Computed values

At the r²SCAN+rVV10 level, monoclinic C₆H₅ON₂Cl (P2₁/c, no. 14) shows a ρ_calc of 1.65 g/cm³, a decomposition energy ΔE_d (compound minus competing phases) of 268 meV atom⁻¹ and an atomization energy per atom of 4.98 eV atom⁻¹.
According to r²SCAN, LaMgPd (P-62m) has a ρ_calc of 6.21 g/cm³, a decomposition energy ΔE_d (compound minus competing phases) of -10 meV atom⁻¹, an atomization energy per atom of 3.91 eV atom⁻¹ and a DOS at the Fermi level of 0.72 per eV per atom.
At the r²SCAN+rVV10 level, orthorhombic YRhO₃ (Pnma, no. 62) shows a ρ_calc of 7.04 g/cm³, a decomposition energy ΔE_d (compound minus competing phases) of -52 meV atom⁻¹ and an atomization energy per atom of 6.22 eV atom⁻¹.
At the OFR2 level, rhombohedral Zr₄CN₃ (R-3m, no. 166) shows a ρ_calc of 7.12 g/cm³ and a DOS at the Fermi level of 0.30 per eV per atom.